{"compound": "Al6CoEu2", "space_group": "Fm-3m", "method": "GGA-PBE", "net spin moment [μB/atom]": 0.00}
{"compound": "B3O4F", "space_group": "Pc", "method": "r2SCAN+rVV10", "net spin moment [μB/atom]": 0.00}
{"compound": "MgLiCsI4", "space_group": "I222", "method": "r²SCAN", "net spin moment [μB/atom]": 0.00}
{"compound": "PBrCl2", "space_group": "Pnma", "method": "PBE+D3", "net spin moment [μB/atom]": 0.00}
{"compound": "InBi2Se4I", "space_group": "C2/m", "method": "HSEsol", "net spin moment [μB/atom]": 0.00}
{"compound": "Ga3Ag2Cl13", "space_group": "P1", "method": "r2SCAN+rVV10", "net spin moment [μB/atom]": 0.00}
{"compound": "Y2K2H7", "space_group": "R-3m", "method": "GGA-PBE", "net spin moment [μB/atom]": 0.00}
{"compound": "ZrCuTlTe3", "space_group": "Cmcm", "method": "HSEsol", "net spin moment [μB/atom]": 0.00}